Calculated properties

formula, symmetry, system, theory, remark, ΔE_sub [eV]
D03 Fe3Ga, -, "magnesium atom occupying an iron lattice site (MgFe) (next to 8 Fe), 1/24 substitution", GGA-PBEsol, -, 1.31
HfSn2Se6, -, "Ta substituting for Hf in a sheet, 1 in 4", SevenNet-l3i5 (machine-learned potential), doubtful, 1.20
Al8Ni, "I4/mmm, no. 139", "silicon atom occupying an aluminum lattice site (SiAl) (next to 11 Al and 1 Ni), 1/24 substitution", revTPSS, doubtful: it includes the strain energy of another functional's geometry, 0.12
ordered Ga0.25Al0.75N, "Cc, no. 9", "oxygen atom occupying a nitrogen lattice site (ON) (site 4 of 4), 1/16 substitution", LDA, doubtful: it includes the strain energy of another functional's geometry, -0.78
germanium diiodide (GeI2), "P63mc, no. 186", "lead atom occupying a germanium lattice site (PbGe), 1/8 substitution", r2SCAN+rVV10, -, -1.12
tetragonal perovskite barium titanium oxide, -, "tungsten atom occupying a titanium lattice site (WTi), 1/8 substitution", r2SCAN+D3(BJ), -, 3.68
NiWO4, P2/c, "Bi substituting for Ni, 1 in 4", r2SCAN+rVV10, not the ground state, 1.96
MnN, I4/mmm, "B substituting for N, 1 in 16", SevenNet-0 (machine-learned potential), doubtful, 0.88